First-principles data

Within harmonic transition-state theory on rev-vdW-DF2, the dissociation step Ru(PF3)5(ad) → Ru(PF3)4(ad) + PF3(ad) on Ru(0001) precovered with 1.9 × 10¹⁴ PF3/cm² (slab cell with a surface area of 1.59 nm²) (remark: this method missed its lab check on clean surfaces' barriers; any barrier to entering the layer is left out; the saddle is mainly another motion than the bond's breaking; may be too fast, as any rise to the separated fragments isn't counted; further bonds break past the saddle) is found to have a log10 of the reaction probability per collision from the gas (300 °C, if the layer doesn't block it) of -4.7.
Within harmonic transition-state theory on rev-vdW-DF2, MoOCl3* → MoOCl2* + Cl* on Mo(110) precovered with 3.6 C2H5/nm² (slab cell with a surface area of 1.12 nm²) (remark: this method missed its lab check on clean surfaces' barriers; the layer rearranges into a higher form than its reference, and a lower one may exist; may be too fast, as any rise to the separated fragments isn't counted; further bonds break past the saddle) is found to have a log10 of the reaction probability per collision from the gas (300 °C, if the layer doesn't block it) of 0.0.